Computed values

Sc4Ni3Cu2 (C2/m) | r²SCAN | unscreened intraband plasma energy: 3.78 eV | lowest of the three principal unscreened plasma energies: 3.23 eV | lowest plasmon energy ħω_pl: 12.83 eV | negative of the ratio of the real to the imaginary part of the permittivity at 633 nm: 0.07 | total solar absorptance of an opaque surface: 42 % | luminous transmittance T_lum for a 10 nm thin film: 30 %
CaCm2S4 (I-42d) | r²SCAN | calcium electric field gradient (V_zz): 2.09 ×10²¹ V/m² | EFG asymmetry parameter η at the Ca site: 0.00 | magnitude of e²qQ/h at the Ca site: 2.06 MHz | Ca NQR frequency ν_NQR (highest line): 0.442 MHz | sulfur electric field gradient (V_zz): -1.62 ×10²¹ V/m² | EFG asymmetry parameter η at the S site: 0.90
Mg10Zn3Ga3 (P-62m) | r²SCAN | real part of the relative permittivity at 633 nm: -30 | optical dielectric constant (imaginary part, 633 nm): 24
Ca2FeO4 (I4/mmm) | r2SCAN+U | plasma energy: 2.57 eV | r.m.s. Fermi speed: 5.93 ×10⁵ m/s | product of resistivity and mean free path: 44.8 ×10⁻¹⁶ Ω m² | smallest principal plasma frequency: 0.83 eV | largest principal value of ω_p: 3.09 eV | best-axis ρλ: 31.1 ×10⁻¹⁶ Ω m²
MgMn2Sb4O12 (P1) | r2SCAN+U | net spin moment: 0.00 μB/atom
MnP-type RhAs | r²SCAN | absorption cross section per unit volume of a small sphere in water from 400 to 700 nm: 12 μm²/μm³ | absorption cross section per unit volume of a small sphere in water from 700 to 1350 nm: 4.9 μm²/μm³
HgBr2 (Cmc21) | r2SCAN+rVV10 | ΔE_hull: 0.0 meV/atom | atomization energy per atom: 1.78 eV per atom | calculated density: 6.33 g/cm^3 | E_form (SOC): -0.537 eV per atom; vs measured: cohesive energy 1.57 eV per atom (heats of formation), density 6.05 g/cm³ (298 K), formation enthalpy -169 kJ/mol (orthorhombic)
La3Ag2Sn4 (C2/m) | r²SCAN | ε_2 at 0.5 eV excluding the intraband (Drude) term: 39 | ε_2 at 0.75 eV excluding the intraband (Drude) term: 29 | ε_2 at 1 eV excluding the intraband (Drude) term: 22 | ε_2 at 1.25 eV excluding the intraband (Drude) term: 22 | ε_2 at 1.5 eV excluding the intraband (Drude) term: 20 | ε_2 at 2 eV excluding the intraband (Drude) term: 20